Computed values

the Bethe-Salpeter equation for an X-ray absorption spectrum (on r2SCAN's bands) gives (HF)<sub>3</sub>(NF<sub>3</sub>) in P2<sub>1</sub> a N K-edge XANES first-peak cross section (BSE) of 25.293 Mb.